Computed values

Crystal & Symmetry & Case & Functional & Remark & Result \\
\hline
Ru(PF2)2(PF3)2* dissociation into Ru(PF2)2(PF3)* and PF3* on Ru(0001) & - & - & optB88-vdW//rev-vdW-DF2 & this method puts whole depositions too far uphill; a ligand is bound by another atom than usual & reaction energy with each species adsorbed separately -0.28 eV \\
AlN(0001), with three F for every four top Al atoms & - & etch step *AlF + HF(g) → *AlF-F + H (on 1 N) (HF splitting its H-F bond), at a site with one N that starts bonded to Al at 1.91, Al at 1.91, Al at 1.91 and Al at 1.91 Å, 1.00 nm² cell & r2SCAN+rVV10 & not checked against measurements; the polar slab has an unscreened field & E_ads of the reactant (negative if bound) -1.56 eV; energy of reaction (infinitely separated reactants to product) -1.14 eV \\
free-standing HfO2 slab (parent phase: monoclinic P21/c, orientation: (-111), cation layers: 6) & - & bare, doped with 2 Al for Hf and 1 O vacancy per 44 Å² cell, dopants in the outermost cation layer & one-shot HSE06 on r2SCAN+rVV10 orbitals and geometries & the same calculation in r2SCAN+rVV10 missed its lab check & dopant segregation energy referenced to the central layers of the film (negative values favour segregation) -0.643 eV per Al \\
HfO2:Cr (Pca2₁, 12.5% cation-site substitution, 3.12% of O sites vacant for charge balance) & - & stress-free, one quasi-random Hf28Cr4O62 cell, single domain, axis 1 the long one and 3 along the polarization as counted from fluorite & LDA & not checked against measurements & piezo coefficient d33 -1.9 pm/V; piezo coefficient d31 -0.8 pm/V; piezo coefficient d32 -2.3 pm/V; piezo coefficient d15 -1.6 pm/V; piezo coefficient d24 7.2 pm/V; d33,f (clamped film, along c) -3.01 pm/V \\
gas-phase dissociative ionization e⁻ + Ta(OEt)5 → Ta(OEt)4⁺ + OEt + 2 e⁻ & - & - & PBE0-D3(BJ)//ωB97X-D3(BJ) & not checked against measurements; a structure keeps a stray imaginary mode & minimum energy thermochemically required for the reaction at 0 K 8.51 eV \\
rock salt Ga0.75Sc0.25N with Y on 8.33% of the cation sites & - & stress-free, one quasi-random Ga32Sc12Y4N48 cell & r2SCAN+rVV10 & this method missed its lab check & energy difference from the wurtzite phase, E − E_wurtzite 391.1 meV per formula unit \\
polar Pca2₁ phase of ZrO2 with 3.12 cat.% Zn and 3.12 cat.% Mo & - & stress-free, one quasi-random Zr30ZnMoO64 cell & HSE06 & not checked against measurements & cell parameter a 5.299 angstrom; b lattice parameter 5.054 angstrom; c-axis lattice constant 5.085 angstrom \\
a Si dangling bond (backed by two C and one N) near the interface of nitrided SiO2 on 4H-SiC(11-20) & - & 0.6 Å into the 4H-SiC from interface 2, total charge -1, reaction: Si-H + H in a bond of the channel → bare Si + H2 & r2SCAN + transition-state theory with a kT/h prefactor & one path at one site in one model; the bonds that change differ from those named; the same calculation in HSE06 missed its lab check & lg(k_f/s⁻¹), ZPE-corrected, at 125 °C -5.6; lg(k_f/s⁻¹), ZPE-corrected, at 400 °C 2.2; log10(k_rev/s⁻¹) with zero-point energy correction at 125 °C 6.6; log10(k_rev/s⁻¹) with zero-point energy correction at 400 °C 9.4 \\
pristine (0001) face of the α polymorph of Al2O3 & - & ordered monolayer of the thiol C11H24S (R-SH → RS* + H*, R = undecyl, H* on a surface anion), 2.56 molecules per nm², 1 per cell & r2SCAN+rVV10 on rev-vdW-DF2 geometries & not checked against measurements & average reaction energy per adsorbate (uncoated surface and gas as reference, negative = favourable) -2.43 eV \\
zinc selenide & No. 216 & embedded four-layer slab with hexagonal stacking on (111), both faces together, repeated every 52 Å & HSE06 on r2SCAN geometries & not checked against measurements & theoretical energy gap E_g of the pristine crystal (no fault) 2.420 eV \\
amorphous mixed oxide of indium, gallium and zinc in the atomic proportions 2:1:2 & - & O atom (neighbours Zn at 2.03 Å (which has 4 O), In at 2.18 Å (5 O), In at 2.19 Å (5 O), In at 2.21 Å (5 O); 2.37 Å from the defect) at an O vacancy holding two H (charge +1; as two H on metals; the missing O was bonded to 3 In and 1 Zn; nearest metals In at 2.0 Å, Zn at 2.1 Å, In at 2.3 Å, In at 2.5 Å and Zn at 3.6 Å) & LAK on r2SCAN geometries & a learned potential made the glass; the structure isn't a minimum in HSE06; this form is never the stable one in HSE06 & s contribution to the local spin moment in the PAW sphere 0.003 electrons; p-electron spin moment of the atom within its PAW sphere 0.078 electrons \\
platinum silicide & No. 62 & site-exchange disorder, long-range order parameter 0.76, where 1 is ordered and 0 random & r2SCAN on PBEsol geometries & the perfect host distorts too; the lattice partly rebuilt itself on relaxing; a cell changed shape, which a film might not allow & DOS at E_F 0.25 states/(eV atom); excess energy per atom over the defect-free crystal 0.168 eV per atom \\